We ran r2SCAN on Pd(SeO3)2 (P21/c) and found that its bulk-to-shear modulus ratio is 1.65, its longitudinal sound velocity vL is 3.94 km/s, its transverse wave speed cT is 2.28 km/s, its mean sound velocity vm is 2.53 km/s, its ΘD is 309 K and its κL,min is 0.80 W/m-K. When TiCoZnAl (F-43m) is calculated with r2SCAN (remark: metallic, and in good metals electrons carry most of the heat), the bulk-to-shear modulus ratio is 2.04, the longitudinal sound velocity vL is 6.09 km/s, the transverse wave speed cT is 3.32 km/s, the mean sound velocity vm is 3.70 km/s, the ΘD is 465 K and the κL,min is 1.3 W/m-K. When antiperovskite Co3SnC is calculated with r2SCAN (remark: metallic, and in good metals electrons carry most of the heat), the bulk-to-shear modulus ratio is 2.12, the longitudinal sound velocity vL is 6.29 km/s, the transverse wave speed cT is 3.39 km/s, the mean sound velocity vm is 3.78 km/s, the ΘD is 503 K and the κL,min is 1.5 W/m-K. When BaYBi (I4/mmm) is calculated with r²SCAN+rVV10 (remark: metallic, and in good metals electrons carry most of the heat), the bulk-to-shear modulus ratio is 1.99, the longitudinal sound velocity vL is 3.09 km/s, the transverse wave speed cT is 1.70 km/s, the mean sound velocity vm is 1.89 km/s, the ΘD is 168 K and the κL,min is 0.32 W/m-K. We ran r2SCAN on CaZn4Ge3 (P4/mmm) (remark: metallic, and in good metals electrons carry most of the heat) and found that its bulk-to-shear modulus ratio is 2.54, its longitudinal sound velocity vL is 4.29 km/s, its transverse wave speed cT is 2.18 km/s, its mean sound velocity vm is 2.44 km/s, its ΘD is 275 K and its κL,min is 0.69 W/m-K. When Sr3CaSn12 (P4/mmm) is calculated with r2SCAN (remark: metallic, and in good metals electrons carry most of the heat), the bulk-to-shear modulus ratio is 1.72, the longitudinal sound velocity vL is 3.58 km/s, the transverse wave speed cT is 2.05 km/s, the mean sound velocity vm is 2.27 km/s, the ΘD is 223 K and the κL,min is 0.46 W/m-K. We ran r2SCAN on Ca3Ga2Al9 (Immm) (remark: metallic, and in good metals electrons carry most of the heat) and found that its bulk-to-shear modulus ratio is 1.87, its longitudinal sound velocity vL is 5.89 km/s, its transverse wave speed cT is 3.29 km/s, its mean sound velocity vm is 3.66 km/s, its ΘD is 401 K and its κL,min is 0.94 W/m-K. We ran r2SCAN on Y2RhPt3Si4 (P-4m2) (remark: metallic, and in good metals electrons carry most of the heat) and found that its bulk-to-shear modulus ratio is 2.67, its longitudinal sound velocity vL is 5.18 km/s, its transverse wave speed cT is 2.59 km/s, its mean sound velocity vm is 2.90 km/s, its ΘD is 337 K and its κL,min is 0.88 W/m-K. When Mo4InGaC2 (P-6m2) is calculated with r2SCAN (remark: metallic, and in good metals electrons carry most of the heat), the bulk-to-shear modulus ratio is 2.09, the longitudinal sound velocity vL is 5.99 km/s, the transverse wave speed cT is 3.23 km/s, the mean sound velocity vm is 3.61 km/s, the ΘD is 447 K and the κL,min is 1.2 W/m-K. When ScFeSi2 (Cmce) is calculated with r2SCAN (remark: metallic, and in good metals electrons carry most of the heat), the bulk-to-shear modulus ratio is 1.37, the longitudinal sound velocity vL is 7.65 km/s, the transverse wave speed cT is 4.65 km/s, the mean sound velocity vm is 5.14 km/s, the ΘD is 634 K and the κL,min is 1.6 W/m-K. We ran r2SCAN on Y6CSe3S2 (C2/m) (remark: metallic, and in good metals electrons carry most of the heat) and found that its bulk-to-shear modulus ratio is 1.54, its longitudinal sound velocity vL is 5.60 km/s, its transverse wave speed cT is 3.30 km/s, its mean sound velocity vm is 3.66 km/s, its ΘD is 390 K and its κL,min is 0.87 W/m-K. When V3WFe2 (Cmmm) is calculated with r2SCAN (remark: metallic, and in good metals electrons carry most of the heat), the bulk-to-shear modulus ratio is 1.69, the longitudinal sound velocity vL is 5.54 km/s, the transverse wave speed cT is 3.18 km/s, the mean sound velocity vm is 3.54 km/s, the ΘD is 445 K and the κL,min is 1.2 W/m-K.